DFT results

monoclinic C6H2PO2F5 (space group No. 4) by r2SCAN+rVV10 => electrons per atom (filled shells, O 2p) 5.0, band centre from the valence band top (filled shells, O 2p) -3.32 eV, electrons per atom (filled shells, F 2p) 5.2, band centre from the valence band top (filled shells, F 2p) -6.01 eV
orthorhombic Ni3Pt (space group No. 62) by r2SCAN => log moment slope with log volume 1.00, hydrostatic bulk modulus 208 GPa
cubic Cs2NaCuCl6 (space group No. 225) by r2SCAN+rVV10 => net moment 0.0 μB per atom
V3PtC (space group Pm-3m) by r2SCAN => elastic constant (C11) 462 GPa, elastic constant (C12) 107 GPa, elastic constant (C44) 119 GPa
hexagonal Ta2BSb (space group No. 194) by r2SCAN => energy of formation -0.5 eV per atom
triclinic Ti6IrN (space group No. 2) by r2SCAN => mean interband ε2 from 800 to 2500 nm 37
monoclinic KScGeSe3 (space group No. 11) by r2SCAN+rVV10 => energy of formation -1.3 eV per atom
monoclinic Li2SrPuCl8 (space group No. 10) by r2SCAN+rVV10 shifted to the HSE06 gap => refractive index at long wavelengths 1.77, electronic permittivity 3.14, refractive index at 589 nm 1.84, birefringence at long wavelengths 0.104, birefringence at 589 nm 0.145, onset of direct absorption at 1 per μm 2.53 eV
tetragonal CaMg14ZnO16 (space group No. 123) by r2SCAN + SOC => valence spin splitting 0.00 meV, valence spin splitting coefficient α 0.00 eV Å, conduction spin splitting 0.00 meV, conduction spin splitting coefficient α 0.00 eV Å
trigonal PbCrAsO6 (space group No. 149) by r2SCAN+U => energy above hull 93 meV/atom, density 6.38 g/cm³, formation energy with spin-orbit coupling -1.525 eV/atom
SrPtSn (space group Pnma) by r2SCAN => energy of formation -0.9 eV per atom
Tl2Mn2SnSe6 (space group C2/m) by r2SCAN+rVV10 => volume 26 Å³ per atom
orthorhombic LaSiAs3 (space group No. 33) by r2SCAN => electrons per atom (filled shells, La 5d) 1.9, band centre from the valence band top (filled shells, La 5d) -2.60 eV, electrons per atom (filled shells, La 4f) 0.2, band centre from the valence band top (filled shells, La 4f) -1.41 eV, electrons per atom (filled shells, Si 3p) 2.4, electrons per atom (filled shells, As 4s) 1.6
Y2Rh4IrB4 (space group Fmmm) by r2SCAN => plasma frequency 3.10 eV, rms Fermi velocity 4.12 ×10⁵ m/s, resistivity times mean free path 22.6 ×10⁻¹⁶ Ω m², lowest plasma frequency 2.72 eV, highest plasma frequency 3.70 eV, resistivity times mean free path along best axis 16.8 ×10⁻¹⁶ Ω m²
RuPtP (space group F-43m) by r2SCAN => states at Fermi level with spin-orbit coupling 0.32 per eV per atom, cohesive energy with spin-orbit coupling 5.40 eV/atom
Ac2Hg3O6 (space group C2/m) by r2SCAN + SOC => valence spin splitting 0.00 meV, valence spin splitting coefficient α 0.00 eV Å, conduction spin splitting 0.00 meV, conduction spin splitting coefficient α 0.00 eV Å
triclinic C14H11BrN2O4 (space group No. 2) by r2SCAN+rVV10 => field gradient Vzz (Br) 74.3 ×10²¹ V/m², field gradient's asymmetry (Br) 0.16, quadrupole coupling size (Br) 555 MHz, highest NQR line (Br) 279 MHz
K2CeAs2O6 (space group P-3m1) by r2SCAN shifted to the HSE06 gap => refractive index at 589 nm (across c) 2.00, refractive index at 589 nm (along c) 1.82
tetragonal BaCo2N2 (space group No. 140) by r2SCAN => energy of formation -0.4 eV per atom
tetragonal MnNi9Si2 (space group No. 123) by r2SCAN => energy of formation -0.3 eV per atom
Mg2SnS4 (space group P4122) by r2SCAN => electron density of states mass 0.99 m_e, effective density of conduction states at 300 K 2.5e+19 per cm³, distance to the next conduction band 0.00 eV, hole mass 1.6 m_e, hole density of states mass 5.0 m_e, effective density of valence states at 300 K 2.8e+20 per cm³
C12H12CdCl2N2 (space group C2/c) by r2SCAN+rVV10 => elastic constant (C46) 0.9 GPa
cubic MgHfRhCu (space group No. 216) by r2SCAN => unscreened plasma energy of free electrons 5.55 eV, lowest plasmon 13.59 eV, plasmonic quality −ε1/ε2 at 633 nm 0.00, sunlight absorbed by an opaque piece 39 %, daylight through a 10 nm film 45 %, mean interband ε2 from 800 to 2500 nm 32
monoclinic Sr6AsP2N (space group No. 14) by r2SCAN+rVV10 => electrons per atom (filled shells, N 2p) 4.9, band centre from the valence band top (filled shells, N 2p) -0.87 eV
cubic Ba2LaSbO6 (space group No. 225) by r2SCAN shifted to the HSE06 gap => refractive index at long wavelengths 1.94, electronic permittivity 3.77, refractive index at 589 nm 1.97, Abbe number 42, onset of direct absorption at 1 per μm 6.47 eV, computed onset above band gap 0.65 eV
monoclinic SrFe2F6 (space group No. 12) by r2SCAN+U => energy above hull 41 meV/atom, density 3.91 g/cm³
RbH2PO3Se (space group Cm) by HSE06 => computed band gap 5.1 eV
AlSbO4 (space group I41md) by r2SCAN => bulk modulus 222 GPa
orthorhombic Sc2ZnIn2 (space group No. 38) by r2SCAN => mean Bader charge (Sc) 1.35 e, mean Bader charge (Zn) -0.69 e, mean Bader charge (In) -1.00 e
orthorhombic LaPd5 (space group No. 65) by r2SCAN => field gradient Vzz (La) 2.76 ×10²¹ V/m², field gradient's asymmetry (La) 0.40, quadrupole coupling size (La) 13.7 MHz, highest NQR line (La) 2.90 MHz
monoclinic InF4 (space group No. 12) by HSE06 => computed band gap 6.5 eV
trigonal BaCeUS6 (space group No. 163) by r2SCAN+rVV10 => volume 30 Å³ per atom